Calculated properties

Ge3Te4 (space group R-3m) (at 3 GPa) was studied in r2SCAN+rVV10, where its dilatation ΔV/V equals -6.356 %. Within DFT-r2SCAN, hafnium niobium tungsten carbide (HfNb2WC3) (space group R3m) (at a pressure of 1.5 GPa) is found to have a dilatation ΔV/V of -0.540 %.